Computed values

Formula; Space group; System; Theory; Remark; Result; expt.
MnCrSi2; P21; -; DFT-r2SCAN; -; "ρ_calc 5.691 g cm⁻³; mean nearest-neighbor separation 2.314 Å; a-axis length 4.565 Å; cell parameter along the b axis 4.567 Å; unit-cell edge length c 4.566 Å; conventional unit cell angle β 90.19 °"; -
Bi2Y2Te3S3; Pm; -; HSE06+D3; -; "ρ_calc 5.911 g cm⁻³; mean nearest-neighbor separation 2.792 Å; a-axis length 7.150 Å; cell parameter along the b axis 4.162 Å; unit-cell edge length c 10.28 Å; conventional unit cell angle β 99.29 °"; -
NbMo3Se7Te; P3m1; -; r2SCAN+D3(BJ); -; "ρ_calc 6.876 g cm⁻³; mean nearest-neighbor separation 2.561 Å; a-axis length 3.370 Å; unit-cell edge length c 26.05 Å; mean Mo-site bond distance (CN = 6) 2.566 Å"; -
RbTlZn2As2; P-3m1; -; DFT-PBEsol; -; "ρ_calc 6.066 g cm⁻³; mean nearest-neighbor separation 2.776 Å; a-axis length 4.195 Å; unit-cell edge length c 10.25 Å; mean As-site bond distance (CN = 3) 2.426 Å"; -
PbBeZn2Se4; P3m1; -; DFT-HSE06; -; "ρ_calc 5.596 g cm⁻³; mean nearest-neighbor separation 2.435 Å; a-axis length 3.961 Å; unit-cell edge length c 14.47 Å; mean Be-site bond distance (CN = 4) 2.339 Å"; -
LiIn3P2Te2; P-4m2; -; DFT-PBEsol; -; "ρ_calc 4.869 g cm⁻³; mean nearest-neighbor separation 2.612 Å; a-axis length 4.276 Å; unit-cell edge length c 12.47 Å; mean Li-site bond distance (CN = 4) 2.688 Å"; -
CZSiS; Ama2; -; DFT-r2SCAN; -; "ρ_calc 4.041 g cm⁻³; mean nearest-neighbor separation 2.198 Å; a-axis length 7.446 Å; cell parameter along the b axis 7.442 Å; unit-cell edge length c 10.35 Å; mean Si-site bond distance (CN = 4) 2.151 Å"; Cu2ZnSiS4 (orthorhombic wurtz-stannite, Pmn21): density = 3.97 g/cm³ (calculated from X-ray cell)
TiMo; P4/nmm; -; DFT-r2SCAN; -; "ρ_calc 7.405 g cm⁻³; mean nearest-neighbor separation 2.712 Å; a-axis length 3.144 Å; unit-cell edge length c 6.524 Å; mean Ti-site bond distance (CN = 8) 2.806 Å"; -
ZrTa7C4; Pm; -; DFT-r2SCAN; -; "ρ_calc 13.74 g cm⁻³; mean nearest-neighbor separation 2.184 Å; a-axis length 4.988 Å; cell parameter along the b axis 3.110 Å; unit-cell edge length c 10.95 Å; conventional unit cell angle β 90.00 °"; -
MnRu8Pt2Pd; Amm2; -; DFT-r2SCAN; not the ground state; "ρ_calc 13.52 g cm⁻³; mean nearest-neighbor separation 2.666 Å; a-axis length 3.830 Å; cell parameter along the b axis 5.383 Å; unit-cell edge length c 16.21 Å; mean Ru-site bond distance (CN = 12) 2.698 Å"; -
Ca2Ni3; P-3m1; -; DFT-PBEsol; -; "ρ_calc 3.922 g cm⁻³; mean nearest-neighbor separation 2.447 Å; a-axis length 3.978 Å; unit-cell edge length c 7.916 Å; average Ca-site bond length (first coordination sphere) 2.624 Å"; -
rocksalt common salt; -; -; DFT-PBEsol; -; "ρ_calc 2.216 g cm⁻³; mean nearest-neighbor separation 2.798 Å; a-axis length 5.595 Å; mean Na-site bond distance (CN = 6) 2.798 Å"; density = 2.2 g/cm³ (halite), a = 5.64 Å
Sn5Zn2Se3Te4; Imm2; -; DFT-PBEsol; -; "ρ_calc 6.529 g cm⁻³; mean nearest-neighbor separation 2.892 Å; a-axis length 4.170 Å; cell parameter along the b axis 6.079 Å; unit-cell edge length c 29.53 Å; mean Sn-site bond distance (CN = 6) 3.051 Å"; -
CoPtNi2Si4; Amm2; ordered Amm2 structure with 60% unlike-atom pairs; DFT-r2SCAN; -; "ρ_calc 8.357 g cm⁻³; mean nearest-neighbor separation 2.299 Å; a-axis length 5.182 Å; cell parameter along the b axis 5.182 Å; unit-cell edge length c 14.32 Å"; -
Sc4NiIn3; P4/mmm; AFM, alternating (110) planes; DFT-r2SCAN; -; "ρ_calc 5.850 g cm⁻³; mean nearest-neighbor separation 2.975 Å"; -
TiMo3S6Te2; P3m1; -; r2SCAN+D3(BJ); -; "ρ_calc 5.487 g cm⁻³; mean nearest-neighbor separation 2.466 Å; a-axis length 3.296 Å; unit-cell edge length c 25.19 Å; mean Ti-site bond distance (CN = 6) 2.424 Å"; -